DFT results

Zr2Ir4SnSi (Amm2), 1 + 1 superlattice / r2SCAN / mean bond length at the Sn site for 9-fold coordination: 2.776 angstrom